Compound & Symmetry & Functional & Result \\
\hline
BaAu₁₀Al₂ & Fmmm & DFT-r2SCAN & calculated band gap Eg 0.0 eV \\
Ba₂CeFe₂O₆ & R3̄m & r2SCAN+U & max. atomic-sphere spin moment ms 3.21 μ_B \\
calcium tellurite & P2₁/c & DFT-r2SCAN & elastic modulus c11 29.6 GPa; elastic modulus c12 16.1 GPa; elastic modulus c13 14.8 GPa; elastic modulus c22 98.9 GPa; elastic modulus c23 17.8 GPa; elastic modulus c33 75.2 GPa \\
Mg2CdZn2Se5 & Imm2 & r2SCAN with spin–orbit coupling & magnitude of the valence-band spin splitting 0.00 meV; valence-band spin-splitting strength αv 0.09 eV Å; magnitude of the conduction-band spin splitting 0.00 meV \\
Tm₂Cu(SO₄)₂(TeO₃)₂ & P1̄ & r2SCAN+U & total mag. moment w/o 4f contribution 0.00 μB per formula unit \\
Cs₂Sn₃I₈ & C2/m & r2SCAN+rVV10 & atomic volume 49 Å³/atom \\
PrNiGa & Pnma & DFT-r2SCAN & bare intraband plasma frequency ħω_p 2.87 eV; minimum Drude plasma frequency over polarization directions 2.76 eV; energy of the lowest-lying plasmon 13.61 eV; solar-weighted absorptance of an optically thick sample 44 %; luminous transmittance T_lum for a 10 nm thin film 22 %; width of the energy range where the principal components of Re ε differ in sign 0.00 eV \\
HfIr₂Si₂ & P4/nmm & DFT-r2SCAN & closest Ir–Si contact distance 2.29 angstrom; closest Hf–Si contact distance 2.97 angstrom \\
RbZnPuTe3 & Cmcm & r2SCAN+rVV10 & c-axis electron effective mass 1.9 m_e; a-axis electron effective mass 6.6 m_e \\
CaCuSb & P-6m2 & DFT-r2SCAN & Cu 3d orbital occupancy per atom 9.8; centroid of the occupied Cu 3d PDOS (EF = 0) -3.40 eV; Sb 5s orbital occupancy per atom 1.7; centroid of the occupied Sb 5s PDOS (EF = 0) -10.09 eV; Sb 5p orbital occupancy per atom 4.7; centroid of the occupied Sb 5p PDOS (EF = 0) -3.09 eV \\
PtAgZn₄ & C2/m & DFT-r2SCAN & N_5d(EF) of Pt in states/(eV·Pt atom) 0.22; N_4d(EF) of Ag in states/(eV·Ag atom) 0.031; N_3d(EF) of Zn in states/(eV·Zn atom) 0.006 \\
uranyl divanadate & P2₁/c & DFT-HSE06 & calculated band gap Eg 4.2 eV \\